DFT results

formula, space group, system, functional, remark, local p-channel spin population (PAW-sphere projection) [electrons]
α-aluminum(III) oxide, -, "Ga on the Al site (Ga_Al), charge +1, spin 1/2, about C1 symmetry, nucleus: O with 4 Al at 1.89 to 2.08 Å, 2.4 Å from the atom with the most spin", HSE06, -, 0.256
α-quartz silicon(IV) oxide, -, "vacancy-Li pair (V_Si–Li_i), charge -2, spin 1/2, about C1 symmetry, nucleus: O with 1 Si at 1.60 Å and 1 Li at 1.89 Å, with the most spin", HSE06, "HSE06, which gave the structure, may spread the hole too far", 0.513
polar orthorhombic hafnium(IV) oxide, "Pca2_1, orthorhombic", "N on the O site (N_O), charge +2, spin 1/2, on the O site with 3 Hf at a mean 2.10 Å, about C1 symmetry, nucleus: O with 4 Hf at 2.13 to 2.28 Å, 2.49 Å from the atom with the most spin", HSE06, the electron may be partly the host's own, 0.011